Simulation summary

InAl$_{2}$Ga$_{2}$BP$_{6}$ [Cm, monoclinic] by LAK (remark: doubtful: it includes the strain energy of another functional's geometry) -> enthalpy of mixing ΔH$_{mix}$ from the Cm end members InGa$_{4}$BP$_{6}$ and InAl$_{4}$BP$_{6}$ -2.929 meV per atom